We ran evGW@r2SCAN on triclinic C$_{14}$H$_{14}$N$_4$O$_6$ (space group #2) (at 3 GPa) and found that its computed lowest direct band-gap energy E$_{dir}$ is 5.262 eV.
In experiments on unstrained BaS (NaCl type, Fm-3m), the smallest direct gap is 3.94 eV (single crystal, 2 K, direct gap at X point). We ran HSE06 hybrid DFT on rocksalt barium sulphide (space group #225) (+2.4% biaxial strain in the (111) plane) and found that its computed lowest direct band-gap energy E$_{dir}$ is 3.272 eV.
In experiments on ZnTiO3 (R-3), the band gap is 3.1 eV. We ran mTASK on LN-type zinc metatitanate and found that its computed lowest direct band-gap energy E$_{dir}$ is 3.908 eV.
When trigonal SrPbMgH$_6$ (space group #156) is calculated with r2SCAN meta-GGA, the computed lowest direct band-gap energy E$_{dir}$ is 2.626 eV.
When orthorhombic Au$_2$SnS$_2$Se (space group #36) is calculated with DFT (PBEsol), the computed lowest direct band-gap energy E$_{dir}$ is 1.253 eV.
We ran GW (G0W0@HSE06) on monoclinic C$_{10}$H$_6$O$_6$ (space group #15) and found that its computed lowest direct band-gap energy E$_{dir}$ is 5.125 eV.
We ran HSE06 hybrid DFT on LiAl2TaO6 (space group R-3) and found that its computed lowest direct band-gap energy E$_{dir}$ is 6.114 eV and its reciprocal of the direction-averaged inverse hole effective mass is 1.819 m_0.
We ran DFT (PBEsol) on tetragonal SrPbTe$_2$ (space group #123) (on the lattice of CaPbTe2) and found that its computed lowest direct band-gap energy E$_{dir}$ is 0.987 eV.